With DFT-r2SCAN, we obtain for La₇Pt₂Au₂ in Imm2 an average volume of lanthanum atoms by Bader partitioning of 27.6 Å³, an average volume of platinum atoms by Bader partitioning of 35.0 Å³ and an average volume of gold atoms by Bader partitioning of 36.9 Å³.

With DFT-r2SCAN, we obtain for Ba₂Pd₃Sn₄Ge in P4̄m2 an average volume of barium atoms by Bader partitioning of 26.5 Å³, an average volume of palladium atoms by Bader partitioning of 24.4 Å³, an average volume of tin atoms by Bader partitioning of 24.9 Å³ and an average volume of germanium atoms by Bader partitioning of 23.9 Å³.

Calculations on K₄Tl₃MnO₈ in C2/m with DFT-r2SCAN yield an average volume of potassium atoms by Bader partitioning of 17.6 Å³, an average volume of thallium atoms by Bader partitioning of 16.3 Å³, an average volume of manganese atoms by Bader partitioning of 8.9 Å³ and an average volume of oxygen atoms by Bader partitioning of 14.0 Å³.

With r²SCAN+rVV10, we obtain for AgSnTe₃ in C2/m an average volume of silver atoms by Bader partitioning of 21.3 Å³, an average volume of tin atoms by Bader partitioning of 25.7 Å³ and an average volume of tellurium atoms by Bader partitioning of 37.1 Å³.

With DFT-r2SCAN, we obtain for Hf2NiPt in Amm2 an average volume of hafnium atoms by Bader partitioning of 13.8 Å³, an average volume of nickel atoms by Bader partitioning of 18.1 Å³ and an average volume of platinum atoms by Bader partitioning of 24.1 Å³.

With r²SCAN+U+rVV10, we obtain for Rb₂HgMnBr₆ in C2/m an average volume of rubidium atoms by Bader partitioning of 29.3 Å³, an average volume of mercury atoms by Bader partitioning of 20.9 Å³, an average volume of manganese atoms by Bader partitioning of 12.1 Å³ and an average volume of bromine atoms by Bader partitioning of 36.8 Å³.

Calculations on Rb2Pt3S4 in Fmmm with r²SCAN+rVV10 yield an average volume of rubidium atoms by Bader partitioning of 27.3 Å³, an average volume of platinum atoms by Bader partitioning of 21.3 Å³ and an average volume of sulfur atoms by Bader partitioning of 25.3 Å³.

With r²SCAN+U, we obtain for Rb₂CoF₄ in I4/mmm an average volume of rubidium atoms by Bader partitioning of 24.6 Å³, an average volume of cobalt atoms by Bader partitioning of 9.0 Å³ and an average volume of fluorine atoms by Bader partitioning of 14.6 Å³.

With r²SCAN+rVV10, we obtain for Ba₂TiSe₂S₂ in I4/mmm an average volume of barium atoms by Bader partitioning of 26.3 Å³, an average volume of titanium atoms by Bader partitioning of 9.1 Å³, an average volume of selenium atoms by Bader partitioning of 37.5 Å³ and an average volume of sulfur atoms by Bader partitioning of 24.6 Å³.

Calculations on YSc₂Al in Immm with DFT-r2SCAN yield an average volume of yttrium atoms by Bader partitioning of 19.9 Å³, an average volume of scandium atoms by Bader partitioning of 18.1 Å³ and an average volume of aluminum atoms by Bader partitioning of 36.5 Å³.

Calculations on ZnMnHfS4 in Imma with DFT-r2SCAN yield an average volume of zinc atoms by Bader partitioning of 13.7 Å³, an average volume of manganese atoms by Bader partitioning of 11.2 Å³, an average volume of hafnium atoms by Bader partitioning of 12.2 Å³ and an average volume of sulfur atoms by Bader partitioning of 26.2 Å³.

With r²SCAN+rVV10, we obtain for SrSb₆S₈I₄ in P1̄ an average volume of strontium atoms by Bader partitioning of 20.0 Å³, an average volume of antimony atoms by Bader partitioning of 23.5 Å³, an average volume of sulfur atoms by Bader partitioning of 28.6 Å³ and an average volume of iodine atoms by Bader partitioning of 46.6 Å³.

Calculations on Ta₁₄WMo in P4/mmm with DFT-r2SCAN yield an average volume of tantalum atoms by Bader partitioning of 17.5 Å³, an average volume of tungsten atoms by Bader partitioning of 20.3 Å³ and an average volume of molybdenum atoms by Bader partitioning of 18.5 Å³.

With DFT-r2SCAN, we obtain for Ba5Os2O9Br2 in P63/mmc an average volume of barium atoms by Bader partitioning of 24.8 Å³, an average volume of osmium atoms by Bader partitioning of 10.6 Å³, an average volume of oxygen atoms by Bader partitioning of 14.0 Å³ and an average volume of bromine atoms by Bader partitioning of 44.1 Å³.

With DFT-r2SCAN, we obtain for Ca₂Pt₂Ge in C2/c an average volume of calcium atoms by Bader partitioning of 13.8 Å³, an average volume of platinum atoms by Bader partitioning of 27.7 Å³ and an average volume of germanium atoms by Bader partitioning of 22.2 Å³.

With r²SCAN+rVV10, we obtain for TlCaCdBr₅ in C2/c an average volume of thallium atoms by Bader partitioning of 33.9 Å³, an average volume of calcium atoms by Bader partitioning of 13.8 Å³, an average volume of cadmium atoms by Bader partitioning of 21.2 Å³ and an average volume of bromine atoms by Bader partitioning of 40.8 Å³.